At the r2SCAN + transition-state theory with a kT/h prefactor level, a regular C-O bond near the interface of SiO2 on 4H-SiC(1-100) (0.4 Å into the amorphous SiO2 from interface 1, total charge 0, reaction: C-O + H2O → C-OH + H-O) (remark: one path at one site in one model; may include a change elsewhere in the stack; the reactants have a lower arrangement; not checked against measurements) shows a decadic logarithm of the forward rate constant in 1/s, corrected for zero-point energy, at 125 °C of -9.7 and a decadic logarithm of the forward rate constant in 1/s, corrected for zero-point energy, at 400 °C of -0.3.
According to HSE06 + transition-state theory with a kT/h prefactor, an interface-adjacent O vacancy in the Al2O3/In0.5Ga0.5As(001) heterostructure with a cation-terminated In0.5Ga0.5As surface (2.0 Å into the amorphous Al2O3 from interface 1, the upper cation-terminated (001) face of In0.5Ga0.5As against Al2O3, total charge +2, reaction: H in the O vacancy + H on a nearby anion → the vacancy + H2) (remark: one path at one site in one model; not checked against measurements) has a decadic logarithm of the forward rate constant in 1/s, corrected for zero-point energy, at 125 °C of -5.5, a decadic logarithm of the forward rate constant in 1/s, corrected for zero-point energy, at 400 °C of 2.3, a log10 of the ZPE-corrected reverse rate constant in s⁻¹ at 125 °C of 0.0 and a log10 of the ZPE-corrected reverse rate constant in s⁻¹ at 400 °C of 5.5.
At the r2SCAN+rVV10 + transition-state theory with a kT/h prefactor level, an O DB with two Hf back bonds near the amorphous HfO2/monolayer MoS2 interface (1.2 Å into the amorphous HfO2 from interface 1, total charge 0, reaction: O-H → bare O + H on a nearby anion) (remark: one path at one site in one model; not checked against measurements) shows a decadic logarithm of the forward rate constant in 1/s, corrected for zero-point energy, at 125 °C of 4.5 and a decadic logarithm of the forward rate constant in 1/s, corrected for zero-point energy, at 400 °C of 8.1.
According to HSE06 + transition-state theory with a kT/h prefactor, a Ge DB backed by three Ge atoms near the Ge(001)/GeO2 interface (0.9 Å into the Ge from interface 1, total charge 0, reaction: among the atoms of Ge• + NH3, a step that breaks Ge-Ge and N-H and forms Ge-H and Ge-N) (remark: one path at one site in one model; a more direct path may be much lower; an end point may not be fully relaxed; may include a change elsewhere in the stack; more than one step, with one saddle converged; not checked against measurements) has a decadic logarithm of the forward rate constant in 1/s, corrected for zero-point energy, at 125 °C of -14.7 and a decadic logarithm of the forward rate constant in 1/s, corrected for zero-point energy, at 400 °C of -3.2.
At the RPBE + transition-state theory with a kT/h prefactor level, a Si dangling bond (backed by two Si and one O) near the interface of HfO2 on Si(001) (0.6 Å into the Si from interface 2, the lower (001) face of Si against HfO2, total charge 0, reaction: Si-H + H2O → Si-OH + H2) (remark: one path at one site in one model; not checked against measurements) shows a decadic logarithm of the forward rate constant in 1/s, corrected for zero-point energy, at 125 °C of -4.4, a decadic logarithm of the forward rate constant in 1/s, corrected for zero-point energy, at 400 °C of 2.9, a log10 of the ZPE-corrected reverse rate constant in s⁻¹ at 125 °C of -17.2 and a log10 of the ZPE-corrected reverse rate constant in s⁻¹ at 400 °C of -4.6.
According to HSE06 + transition-state theory with a kT/h prefactor, a N3≡Si• dangling bond near the Si3N4/GaN(1-100) interface (4.5 Å into the amorphous Si3N4 from interface 1, total charge 0, reaction: Si• + H2 → Si-H + H) (remark: one path at one site in one model; the released atom ends up bonded, not free; not checked against measurements) has a decadic logarithm of the forward rate constant in 1/s, corrected for zero-point energy, at 125 °C of 8.8 and a decadic logarithm of the forward rate constant in 1/s, corrected for zero-point energy, at 400 °C of 10.7.
According to HISS + transition-state theory with a kT/h prefactor, a Si dangling bond with mixed back-bonding (two O, one Si) near SiO2-covered Si(111) (1.4 Å into the amorphous SiO2 from interface 1, total charge 0, reaction: Si-H + H2O → Si-OH + H2) (remark: one path at one site in one model; not checked against measurements) has a decadic logarithm of the forward rate constant in 1/s, corrected for zero-point energy, at 125 °C of -7.6, a decadic logarithm of the forward rate constant in 1/s, corrected for zero-point energy, at 400 °C of 1.0, a log10 of the ZPE-corrected reverse rate constant in s⁻¹ at 125 °C of -16.0 and a log10 of the ZPE-corrected reverse rate constant in s⁻¹ at 400 °C of -4.0.
At the HSE06 + transition-state theory with a kT/h prefactor level, a regular Si-O bond near the interface of SiO2 on relaxed Si0.25Ge0.75(001) (0.4 Å into the Si0.25Ge0.75 from interface 1, total charge 0, reaction: Si-O + H2 → Si-H + H-O) (remark: one path at one site in one model; not checked against measurements) shows a decadic logarithm of the forward rate constant in 1/s, corrected for zero-point energy, at 125 °C of -14.3 and a decadic logarithm of the forward rate constant in 1/s, corrected for zero-point energy, at 400 °C of -2.9.